Calculated properties

With r2SCAN+rVV10, we obtain for chalcopyrite ZnGeP2 a calculated VBM–CBM gap of 1.4 eV. In the lab, it shows a band gap of 2.2 eV (chalcopyrite, 298 K).